DFT results

1. amorphous SiO$_2$ terminated with 2.1 OSiMe3 and 2.1 OH per nm², C atom (in C4H8O; bonded to 3 H and C) of reacted butanal (turned into C5H11O (with CH3 from the slab, on Si)), at a coverage of 0.69/nm²: PBEsol ΔSCF on r2SCAN+rVV10 geometries (remark: not checked against measurements; one small patch, and a learned potential made the glass; the surface is metastable, as it has a lower form; other products may be lower) core-level C 1s binding-energy shift (relative to C bonded to 3 H and C in gaseous butanal) -1.34 eV